| compound | space group | case | method | result |
|---|---|---|---|---|
| yttrium zinc nitride Y4ZnN3 | No. 194 | - | vdW-DF3-opt2 | density of states N(E) averaged over approximately EF ± 0.4 eV 0.438 states/eV per atom |
| ZnInGeAs3 | No. 8 | Cu incorporated on the Zn sublattice (Cu_Zn), substitution level 1/6 | optPBE-vdW | density of states N(E) averaged over approximately EF ± 0.4 eV 0.154 states/eV per atom |
| ZrSe3 | P21/m | Bi substituting for Se (site 3 of 3), 16.7% Bi | rVV10 | density of states N(E) averaged over approximately EF ± 0.4 eV 0.396 states/eV per atom |
| Zn-Ga-Al compound Zn2Ga3Al6 | No. 166 | - | DFT (LDA) | density of states N(E) averaged over approximately EF ± 0.4 eV 0.364 states/eV per atom |
| zirconium selenide ZrSe | No. 63 | - | DFT (r2SCAN) | density of states N(E) averaged over approximately EF ± 0.4 eV 0.384 states/eV per atom; modulus of rigidity (Hill average) 72.19 GPa; isotropic Young's modulus in the Voigt–Reuss–Hill (VRH) scheme 181.4 GPa; isotropic Poisson ratio (VRH) 0.256; longitudinal sound velocity vl (polycrystalline) 5.582 km/s; vt (polycrystal) 3.195 km/s |
| Zr-Rh-Sn compound Zr6RhSn | No. 200 | - | AM05 | density of states N(E) averaged over approximately EF ± 0.4 eV 1.159 states/eV per atom |
| Y-Ir-Ni compound Y2IrNi | No. 225 | Hf incorporated on the Y sublattice (Hf_Y), substitution level 1/16 | DFT (PBEsol) | density of states N(E) averaged over approximately EF ± 0.4 eV 0.560 states/eV per atom |
| V-Zn compound V7Zn | No. 166 | - | DFT (PBEsol) | density of states N(E) averaged over approximately EF ± 0.4 eV 1.188 states/eV per atom |